With HSE06 on r²SCAN geometries, we obtain for Mo on Si's site at the C core of the 90° Shockley partial in SiC (F-43m) (Burgers vector 1/6⟨112⟩, line along ⟨110⟩, glide plane (111), core structure: glide set, with the double-period reconstruction, one defect per 12.3 Å of line) (remark: not checked against measurements) a most stable charge state (at the core, Fermi level at mid-gap) of 0.00 e, a most stable charge state (in the bulk, Fermi level at mid-gap) of 1 e, a transition level above the bulk valence band (+1/0, at the core) of 0.95 eV, a transition level above the bulk valence band (0/-1, at the core) of 1.91 eV, a transition level above the bulk valence band (+2/+1, in the bulk) of 0.61 eV and a transition level above the bulk valence band (+1/0, in the bulk) of 1.27 eV.
Calculations on an extra Sn atom in hydrogenated amorphous silicon, with 10% H (Fermi level at mid-gap) with HSE06 on r²SCAN geometries (remark: not checked against measurements; a learned potential made the glass; no lower charge was tried) yield a most stable charge state of 0.00 e.
Calculations on Ag on an interstitial site at the Cd core of the interstitial-type Frank partial dislocation in CdTe (cadmium(II) telluride) (F4̄3m) (b = 1/3⟨111⟩, ξ = ⟨110⟩, SF plane (111), best core geometry from the search, supercell length 18.5 Å per defect along the line) with HSE06 on r²SCAN geometries (remark: not checked against measurements) yield a most stable charge state (at the core, Fermi level 65% of the way up the gap) of 1 e and a most stable charge state (in the bulk, Fermi level 65% of the way up the gap) of 1 e.
With DD-PBE0 on r²SCAN geometries, we obtain for an extra Pd atom in hydrogenated amorphous silicon carbonitride (SiCN:H) with 39% H (Fermi level at mid-gap) (remark: not checked against measurements; the glass is a bond-switching model) a most stable charge state of 0.00 e.